Relaxed structures from a DFT study of these cases:
- bulk polar (Pca21) Hf0.5Zr0.5O2; ordered alloy, stress-free
- bulk rock-salt TiN; stress-free
- bulk fcc Ir; stress-free
- a shorted capacitor of polar (Pca21) Hf0.5Zr0.5O2 (001) on Ti-ended TiN(111) and under Ir(111); 8 cation planes thick, ordered alloy, rock-salt TiN and fcc Ir strained to fit the film, abrupt single-domain model

They can include metastable forms, forms that only their symmetry keeps from distorting, and reference structures, such as a clean host or a free molecule. Many lattices were held, and may come from another functional. Learned potentials proposed many of the starting structures, and made any amorphous part.

A periodic stack of film and electrode (24 Hf, 60 Ir, 30 N, 96 O, 40 Ti and 24 Zr atoms), relaxed in r2SCAN+rVV10 with its third lattice vector free:
274
Lattice="5.2453 0 0 0.0046 15.1053 0 0.6237 -3.5534 40.7627" pbc="T T T"
Zr 2.543 2.471 0.036
Hf 5.163 4.991 0.03
Zr 2.502 7.586 0.025
Hf 5.185 9.956 0.107
Zr 2.554 12.592 0.133
O 3.437 5.907 0.617
O 0.791 1.548 0.694
O 0.803 6.638 0.709
O 3.41 0.815 0.801
O 3.441 10.954 0.789
O 0.801 11.604 0.792
O 4.093 3.495 1.081
O 1.46 3.96 1.076
O 4.095 8.549 1.148
O 4.109 13.597 1.237
O 1.429 14.008 1.166
O 1.457 8.998 1.261
Hf 0.215 2.555 2.486
Zr 2.844 4.924 2.481
Hf 0.247 7.614 2.549
Zr 2.851 -0.124 2.588
Zr 2.854 9.96 2.6
Hf 0.227 12.644 2.574
O 1.979 1.617 3.144
O 4.624 5.88 3.121
O 2.004 6.642 3.144
O 4.626 0.865 3.21
O 4.654 10.907 3.209
O 2.019 11.702 3.185
O 3.913 3.531 3.684
O 1.27 3.957 3.682
O 3.942 8.543 3.75
O 1.296 8.985 3.788
O 3.939 13.588 3.784
O 1.283 14.029 3.768
Zr 2.506 2.561 5.035
Hf 5.131 4.895 5.014
Hf 5.127 -0.132 5.081
Zr 2.51 7.588 5.081
Hf 5.138 9.93 5.085
Zr 2.512 12.631 5.102
O 3.337 0.81 5.64
O 3.357 5.836 5.619
O 0.714 6.63 5.645
O 3.343 10.867 5.648
O 0.727 1.603 5.667
O 0.718 11.671 5.686
O 4.073 3.51 6.246
O 1.423 3.958 6.244
O 4.065 8.54 6.293
O 1.421 8.98 6.303
O 4.066 13.585 6.307
O 1.419 14.026 6.302
Zr 2.851 -0.123 7.601
Hf 0.231 2.577 7.556
Zr 2.855 4.902 7.564
Hf 0.231 7.604 7.58
Zr 2.853 9.939 7.601
Hf 0.232 12.646 7.595
O 2.017 1.638 8.139
O 2.026 6.666 8.122
O 2.027 11.707 8.146
O 4.652 0.828 8.159
O 4.646 5.857 8.156
O 4.654 10.89 8.17
O 3.945 3.511 8.788
O 1.3 3.961 8.788
O 3.95 8.543 8.814
O 1.302 8.987 8.818
O 3.951 13.585 8.823
O 1.305 14.03 8.823
Hf 5.129 -0.14 10.099
Zr 2.507 2.56 10.092
Hf 5.13 4.89 10.077
Zr 2.51 7.591 10.105
Hf 5.133 9.926 10.098
Zr 2.511 12.631 10.115
O 3.326 0.786 10.628
O 3.333 5.819 10.628
O 0.701 6.653 10.647
O 3.33 10.852 10.634
O 0.701 1.623 10.653
O 0.701 11.692 10.657
O 4.057 3.505 11.319
O 1.409 3.961 11.32
O 4.056 8.538 11.334
O 1.411 8.992 11.335
O 4.057 13.577 11.34
O 1.41 14.032 11.341
Zr 2.857 -0.128 12.62
Hf 0.235 2.571 12.589
Zr 2.86 4.903 12.605
Hf 0.236 7.604 12.595
Zr 2.861 9.94 12.617
Hf 0.237 12.642 12.603
O 4.693 0.777 13.105
O 2.059 1.677 13.082
O 4.69 5.813 13.11
O 2.061 6.706 13.083
O 4.696 10.844 13.109
O 2.065 11.746 13.084
O 3.966 3.487 13.845
O 1.32 3.968 13.849
O 1.318 -1.067 13.861
O 3.972 8.52 13.854
O 1.321 8.999 13.856
O 3.971 13.558 13.857
Hf 5.112 -0.127 15.08
Zr 2.486 2.542 15.087
Hf 5.113 4.9 15.073
Zr 2.494 7.572 15.088
Hf 5.118 9.939 15.078
Zr 2.492 12.609 15.094
O 3.253 0.706 15.44
O 3.259 10.772 15.446
O 0.633 1.697 15.484
O 3.264 5.743 15.456
O 0.643 6.719 15.498
O 0.636 11.763 15.486
O 1.333 -1.04 16.408
O 3.991 3.473 16.394
O 1.336 3.998 16.402
O 3.996 8.503 16.4
O 1.342 9.024 16.401
O 3.99 13.542 16.399
Zr 2.845 -0.139 17.537
Zr 2.848 4.883 17.548
Hf 5.476 7.616 17.544
Zr 2.851 9.917 17.538
Hf 5.467 2.599 17.553
Hf 5.469 12.665 17.553
O 4.689 0.768 17.737
O 2.062 1.696 17.747
O 2.055 11.745 17.747
O 4.689 5.798 17.771
O 2.072 6.72 17.769
O 4.69 10.834 17.751
Ir 3.676 -1.536 19.85
Ir 4.747 0.966 19.843
Ir 1.108 -1.145 19.928
Ir 2.094 1.407 19.866
Ir 3.695 3.524 19.869
Ir 1.111 3.901 19.933
Ir 4.767 6.042 19.872
Ir 2.111 6.419 19.888
Ir 3.65 8.575 19.901
Ir 1.07 8.887 19.92
Ir 4.758 11.048 19.858
Ir 2.094 11.433 19.857
Ir 3.501 0.233 22.024
Ir 4.916 12.876 22.046
Ir 0.886 0.496 22.06
Ir 2.305 2.857 22.084
Ir 4.924 2.899 22.1
Ir 3.525 5.331 22.083
Ir 0.907 5.481 22.076
Ir 2.274 7.891 22.106
Ir 4.896 7.873 22.102
Ir 3.536 10.331 22.076
Ir 0.914 10.47 22.055
Ir 2.289 12.873 22.066
Ir 2.223 -0.594 24.224
Ir 4.86 -0.604 24.205
Ir 3.567 1.828 24.212
Ir 0.931 12.016 24.25
Ir 3.544 12.006 24.235
Ir 0.954 2.039 24.278
Ir 2.238 4.502 24.291
Ir 4.866 4.486 24.285
Ir 3.537 6.941 24.28
Ir 0.919 7.034 24.326
Ir 2.25 9.503 24.291
Ir 4.877 9.497 24.289
Ir 0.942 -1.504 26.402
Ir 3.559 -1.411 26.435
Ir 2.218 1.03 26.406
Ir 4.866 1.014 26.411
Ir 3.593 3.41 26.418
Ir 4.804 11.164 26.42
Ir 0.968 3.67 26.473
Ir 4.792 6.048 26.494
Ir 2.183 6.165 26.49
Ir 3.601 8.558 26.463
Ir 0.979 8.746 26.514
Ir 2.204 11.152 26.459
Ir 0.901 0.102 28.639
Ir 3.374 4.935 28.611
Ir 2.332 -2.352 28.671
Ir 4.878 -2.186 28.683
Ir 3.533 0.29 28.698
Ir 2.268 2.577 28.675
Ir 4.936 2.64 28.663
Ir 0.765 10.561 28.684
Ir 0.782 5.386 28.781
Ir 2.506 7.48 28.799
Ir 5.118 7.965 28.793
Ir 3.335 10.093 28.773
Ti 3.996 -0.662 30.85
Ti 1.386 0.956 30.847
Ti 1.357 3.929 30.789
Ti 3.996 11.459 30.785
Ti 1.316 -2.121 30.857
Ti 3.941 2.412 30.872
Ti 4.022 5.484 30.871
Ti 1.33 6.936 30.924
Ti 3.964 8.467 30.916
Ti 1.386 9.897 30.896
N 2.231 -0.606 31.983
N 4.853 0.899 31.982
N 4.843 3.929 31.99
N 2.238 5.427 32.016
N 4.86 9.961 32.022
N 2.222 11.464 31.986
N 4.839 -2.141 32.052
N 2.218 2.433 32.059
N 4.841 6.959 32.075
N 2.226 8.425 32.076
Ti 3.088 -2.127 33.199
Ti 5.732 -0.597 33.198
Ti 3.107 0.896 33.21
Ti 5.718 2.427 33.204
Ti 3.09 3.921 33.214
Ti 5.722 5.405 33.225
Ti 3.107 6.946 33.244
Ti 5.732 8.442 33.249
Ti 3.111 9.969 33.216
Ti 5.705 11.474 33.213
N 1.344 -2.108 34.437
N 3.971 -0.609 34.437
N 1.355 0.905 34.439
N 3.979 8.452 34.45
N 1.351 9.97 34.449
N 3.966 11.487 34.438
N 3.978 2.404 34.452
N 1.348 3.908 34.461
N 3.982 5.405 34.455
N 1.358 6.919 34.46
Ti 4.85 -2.11 35.669
Ti 2.218 -0.613 35.696
Ti 4.842 0.896 35.698
Ti 2.228 2.408 35.694
Ti 4.859 3.903 35.723
Ti 2.237 5.422 35.689
Ti 4.844 6.918 35.687
Ti 2.239 8.461 35.683
Ti 4.822 9.982 35.665
Ti 2.235 11.477 35.669
N 3.13 6.942 36.848
N 5.749 8.441 36.838
N 3.076 -2.118 36.877
N 5.742 -0.591 36.885
N 3.121 0.885 36.925
N 5.706 2.407 36.905
N 3.094 3.905 36.907
N 5.72 5.408 36.904
N 3.087 9.967 36.85
N 5.686 11.487 36.878
Ti 1.416 6.914 37.946
Ti 4.007 8.448 37.928
Ti 1.272 -2.116 38.013
Ti 4.023 -0.669 37.984
Ti 1.376 0.932 37.969
Ti 3.984 2.392 38.046
Ti 3.935 5.443 38.031
Ti 1.348 9.979 37.959
Ti 3.861 11.474 38.02
Ti 1.369 3.906 38.063
O 4.936 6.987 39.102
O 2.314 8.485 39.103
O 4.827 -2.231 39.233
O 4.73 10.014 39.321
O 2.046 11.417 39.264
O 2.056 5.498 39.371
Hf 5.711 11.472 40.758

A periodic stack of film and electrode (24 Hf, 60 Ir, 30 N, 96 O, 40 Ti and 24 Zr atoms), relaxed in r2SCAN+rVV10 with its third lattice vector free:
274
Lattice="5.2453 0 0 0.0046 15.1053 0 -0.344 1.8429 41.3353" pbc="T T T"
O 3.386 0.939 0.635
O 3.386 5.98 0.635
O 3.389 11.015 0.639
O 0.756 1.524 0.664
O 0.758 6.563 0.663
O 0.76 11.599 0.661
O 4.051 3.574 1.199
O 1.409 3.929 1.193
O 4.052 8.606 1.2
O 1.411 8.963 1.192
O 4.055 13.643 1.198
O 1.413 13.998 1.191
Hf 0.178 2.562 2.393
Zr 2.789 4.971 2.383
Hf 0.183 7.595 2.394
Zr 2.791 10.004 2.385
Hf 0.183 12.632 2.393
Zr 2.793 15.041 2.384
O 4.524 0.945 3.229
O 1.895 1.569 3.211
O 4.527 5.982 3.23
O 1.897 6.604 3.216
O 4.531 11.015 3.228
O 1.898 11.639 3.214
O 3.817 3.61 3.707
O 1.177 3.927 3.709
O 3.822 8.645 3.712
O 1.182 8.962 3.713
O 3.822 13.678 3.71
O 1.182 13.998 3.711
Zr 2.465 2.588 4.942
Hf 5.082 4.927 4.942
Zr 2.472 7.624 4.942
Hf 5.087 9.966 4.942
Zr 2.469 12.66 4.942
Hf 5.084 14.998 4.943
O 3.351 0.915 5.746
O 3.357 5.956 5.747
O 3.359 10.989 5.744
O 0.72 1.533 5.777
O 0.732 6.568 5.786
O 0.731 11.605 5.781
O 4.057 3.586 6.245
O 1.413 3.923 6.244
O 1.418 13.994 6.25
O 4.066 8.626 6.256
O 1.426 8.961 6.255
O 4.063 13.656 6.257
Hf 0.156 2.584 7.486
Zr 2.77 4.947 7.474
Hf 0.173 7.63 7.48
Zr 2.785 10 7.479
Hf 0.173 12.663 7.488
Zr 2.778 15.019 7.478
O 4.491 0.966 8.34
O 1.888 1.573 8.281
O 4.505 6.013 8.32
O 1.878 6.599 8.322
O 4.527 11.028 8.32
O 1.904 11.655 8.292
O 3.819 3.616 8.765
O 1.182 3.938 8.776
O 3.832 8.653 8.796
O 1.192 8.976 8.8
O 3.826 13.68 8.798
O 1.182 14.017 8.798
Zr 2.483 2.55 10.02
Hf 5.1 4.954 9.995
Zr 2.489 7.627 10.021
Hf 5.096 9.982 10.023
Zr 2.471 12.668 10.036
Hf 5.065 15.007 10.041
O 0.697 1.562 10.795
O 3.377 11 10.848
O 0.751 11.608 10.839
O 3.377 0.948 10.933
O 3.396 5.999 10.852
O 0.776 6.549 10.92
O 4.066 3.624 11.26
O 1.428 3.923 11.311
O 1.418 14.005 11.337
O 4.109 8.633 11.354
O 1.465 8.958 11.353
O 4.055 13.662 11.359
Hf 0.141 2.607 12.512
Zr 2.787 4.953 12.528
Hf 0.226 7.644 12.58
Zr 2.839 9.994 12.583
Hf 0.187 12.645 12.557
Zr 2.766 14.964 12.67
O 1.802 1.567 13.214
O 4.593 10.963 13.406
O 1.936 11.652 13.387
O 4.52 6.044 13.456
O 1.883 6.551 13.505
O 4.368 1.126 13.641
O 3.88 3.642 13.742
O 1.257 3.884 13.845
O 1.125 14.029 13.844
O 3.925 8.602 13.91
O 1.31 8.979 13.91
O 3.924 13.541 13.874
Zr 2.602 2.347 14.93
Hf -0.054 4.915 15.02
Hf 5.114 9.933 15.119
Zr 2.409 12.783 15.106
Zr 2.527 7.623 15.166
Hf 4.818 14.967 15.188
O 0.975 1.268 15.999
O 1.155 11.297 16.109
O 3.796 11.282 16.068
O 3.957 3.781 16.164
O 1.229 6.189 16.157
O 3.861 6.284 16.195
O 0.977 13.768 16.343
O 1.346 3.654 16.393
O 1.233 8.76 16.438
O 3.898 8.791 16.441
O 3.745 1.303 16.487
O 3.721 13.742 16.606
Zr 2.249 15.166 17.223
Hf -0.096 2.631 17.415
Zr 2.596 4.982 17.431
Hf -0.041 7.39 17.399
Hf 5.101 12.333 17.427
Zr 2.556 10.088 17.532
O 0.858 1.321 18.725
O 3.437 3.006 18.693
O 0.772 10.716 18.684
O 3.427 11.971 18.716
O 0.747 13.558 18.876
O 3.335 15.072 18.97
Ti 1.717 3.005 20.013
Ti 4.24 4.509 19.994
Ti 1.591 6.053 20.02
Ti 4.277 10.511 20.023
Ti 4.215 1.491 20.081
Ti 4.192 7.513 20.09
Ti 1.549 9.083 20.067
Ti 1.656 12.043 20.079
Ti 4.227 13.557 20.117
Ti 1.573 15.078 20.147
N -0.107 2.999 21.146
N -0.146 6.021 21.139
N 2.442 7.546 21.135
N 2.487 1.496 21.196
N 2.492 4.522 21.157
N -0.174 9.024 21.181
N 2.494 10.53 21.196
N -0.125 12.042 21.183
N 2.48 13.567 21.219
N -0.156 15.079 21.217
Ti 0.722 4.517 22.341
Ti 0.741 1.5 22.38
Ti 3.357 3.014 22.372
Ti 3.345 6.012 22.352
Ti 0.732 7.518 22.356
Ti 3.342 9.03 22.372
Ti 0.704 10.543 22.392
Ti 3.355 12.044 22.389
Ti 0.741 13.557 22.393
Ti 3.379 15.088 22.371
N 4.232 1.508 23.603
N 1.614 3.013 23.599
N 4.235 4.519 23.6
N 1.602 6.015 23.609
N 4.217 7.527 23.619
N 1.596 9.029 23.618
N 4.228 10.532 23.62
N 1.604 12.041 23.614
N 4.234 13.556 23.603
N 1.618 15.097 23.602
Ti 2.482 1.5 24.834
Ti 2.483 4.498 24.844
Ti -0.149 6.023 24.841
Ti -0.144 12.041 24.837
Ti 2.484 13.58 24.814
Ti -0.143 15.074 24.811
Ti -0.125 2.998 24.851
Ti 2.461 7.517 24.854
Ti -0.143 9.04 24.867
Ti 2.504 10.543 24.852
N 0.725 1.489 26.042
N 0.743 4.49 25.996
N 3.355 9.054 26.008
N 3.349 12.06 26.036
N 0.743 13.594 25.989
N 3.37 15.057 25.986
N 3.362 2.988 26.058
N 3.348 6.017 26.071
N 0.721 7.521 26.075
N 0.734 10.548 26.074
Ti 4.255 13.548 27.144
Ti 1.643 15.088 27.138
Ti 4.19 1.426 27.176
Ti 4.267 4.503 27.178
Ti 1.569 5.963 27.213
Ti 4.198 7.57 27.2
Ti 1.636 9.031 27.209
Ti 1.574 12.107 27.163
Ti 1.61 2.991 27.254
Ti 4.205 10.563 27.277
Ir 2.163 1.573 29.279
Ir 4.906 11.976 29.27
Ir 3.092 14.099 29.268
Ir 0.453 14.594 29.266
Ir 4.808 2.002 29.429
Ir 0.711 4.34 29.366
Ir 3.288 4.296 29.392
Ir 4.686 6.63 29.353
Ir 2.072 6.828 29.423
Ir 3.32 9.113 29.378
Ir 0.619 9.329 29.396
Ir 2.236 11.5 29.378
Ir 3.401 15.902 31.547
Ir 2.011 3.31 31.599
Ir 4.631 3.478 31.629
Ir 0.761 5.897 31.642
Ir 3.359 5.866 31.639
Ir 4.626 8.287 31.597
Ir 3.436 10.812 31.64
Ir 0.797 10.955 31.607
Ir 1.991 13.375 31.557
Ir 4.62 13.431 31.586
Ir 0.77 15.954 31.58
Ir 1.997 8.465 31.659
Ir 3.331 12.547 33.745
Ir 3.35 2.446 33.753
Ir 0.719 2.476 33.774
Ir 2.048 4.941 33.809
Ir 4.676 5.054 33.847
Ir 0.717 7.517 33.812
Ir 3.338 7.517 33.81
Ir 4.705 10.009 33.824
Ir 2.077 10.054 33.822
Ir 0.703 12.558 33.769
Ir 2.06 15.052 33.756
Ir 4.687 15.078 33.785
Ir 0.727 4.079 36.006
Ir 3.349 4.084 35.998
Ir 2.039 6.577 35.998
Ir 4.662 6.638 36.024
Ir 0.749 9.128 36.01
Ir 3.367 9.144 36.02
Ir 4.662 11.647 35.988
Ir 2.039 11.667 35.988
Ir 0.742 14.175 35.978
Ir 3.361 14.171 35.978
Ir 2.051 16.675 35.979
Ir 4.674 16.67 35.978
Ir 0.723 5.687 38.13
Ir 3.355 5.711 38.127
Ir 0.732 10.752 38.119
Ir 3.355 10.783 38.125
Ir 4.677 13.228 38.138
Ir 0.738 15.773 38.113
Ir 3.36 15.792 38.117
Ir 4.67 3.132 38.162
Ir 2.052 3.209 38.171
Ir 4.685 8.174 38.185
Ir 2.059 8.262 38.189
Ir 2.055 13.305 38.166
O 0.742 5.613 40.115
O 3.369 5.673 40.118
O 0.746 10.67 40.106
O 3.374 10.723 40.116
O 0.752 15.694 40.104
O 3.382 15.739 40.11
Zr 2.134 4.475 41.168
Zr 2.134 9.51 41.153
Zr 2.138 14.549 41.164
Hf 4.755 6.716 41.251
Hf 4.758 11.748 41.264
Hf 4.761 16.782 41.251
